Calculated properties

tetragonal TcRh₆Sn [#123]; r2SCAN; interband ε2 (3 eV): 19; interband ε2 (5 eV): 6.1